[hybrid DFT (HSE06)] YMnPt6 (P4/mmm): N(E) within ~0.4 eV of E_F = 0.489 states/eV per atom, degree of spin polarisation around E_F = 1.11 %, largest single-site spin moment (m_max) = 4.364 μB
[DFT (PBEsol)] A15 Mo3Al (Pm-3n, No. 223), Co_Mo center, 16.7% Co substitution: N(E) within ~0.4 eV of E_F = 0.742 states/eV per atom, degree of spin polarisation around E_F = 0.74 %, total spin magnetic moment of the cell = 0.578 μB, largest single-site spin moment (m_max) = 0.501 μB
[HSEsol] Pd3CuSe6 (R3): N(E) within ~0.4 eV of E_F = 0.300 states/eV per atom
[r2SCAN+SOC] HfTaNb (P3m1, No. 156), neutral Nb_Ta center, 27-atom supercell: N(E) within ~0.4 eV of E_F = 1.231 states/eV per atom
[DFT (PBEsol)] Rh7Co (Fm-3m, No. 225), Ag_Rh center (next to 12 Rh), 1/28 substitution (remark: not the ground state): N(E) within ~0.4 eV of E_F = 1.371 states/eV per atom, degree of spin polarisation around E_F = 0.42 %, largest single-site spin moment (m_max) = 1.945 μB
[DFT (PBEsol)] Ni2AuSn4 (R-3m, No. 166), Mo_Au center, 1/4 substitution: N(E) within ~0.4 eV of E_F = 0.435 states/eV per atom
[DFT (PBEsol)] CrIrPt2 (P4/mmm, No. 123), neutral C_i center, 32-atom supercell: N(E) within ~0.4 eV of E_F = 0.987 states/eV per atom, degree of spin polarisation around E_F = 49.58 %, total spin magnetic moment of the cell = 17.62 μB, largest single-site spin moment (m_max) = 2.376 μB
[TASK] VCr4Ir5 (P4/mmm), Co substituting for Ir (site 3 of 3), 20% Co: N(E) within ~0.4 eV of E_F = 0.965 states/eV per atom